We ran r2SCAN on Pb4SeTe3 (P-1) and found that its computed widest gap near the Fermi level is 0.989 eV and its computed gap between filled and empty levels is 0.989 eV.